Simulation summary

La₄FeSb₂Se₁₀ (Pbcm, #57) was studied in LDA (remark: in its own antiferromagnetic order), where its magnetic moment equals 0.0 Bohr magnetons per atom.